First-principles data

With PBEsol+DMFT, we obtain for GaFeGe in No. 70 a highest long-lived on-site d-electron moment in the paramagnetic (PM) phase of 0.903 μB and a largest instantaneous d-electron local moment of 1.887 μB.